Computed values

Within r²SCAN+rVV10, ClNpSe2Tl [P21/m] is found to have a shortest Np–Cl bond length of 2.57 Å, a shortest Np–Se bond length of 2.79 Å and a shortest Tl–Cl bond length of 3.25 Å.
Within DFT (r2SCAN), Mg5Sc6Sn [Cmmm] is found to have a shortest Sc–Mg bond length of 3.04 Å and a shortest Sc–Sn bond length of 3.09 Å.
Within DFT (r2SCAN), Cs2KO12Pu3 [R-3m] is found to have a shortest Pu–O bond length of 1.80 Å, a shortest K–O bond length of 2.89 Å and a shortest Cs–O bond length of 3.08 Å.
Y2FeB [R3m] was studied in r²SCAN+rVV10, where its shortest Fe–B bond length equals 2.11 Å, its shortest Y–B bond length equals 2.79 Å and its shortest Y–Fe bond length equals 2.79 Å.